DFT results

formula	symmetry	functional	minimum optical phonon frequency ω$_{min}$ at the Γ point (imaginary modes negative) [cm-1]
CoRh$_{3}$P$_{4}$S$_{4}$	No. 146	PET-OMat-S (machine-learned potential)	163.9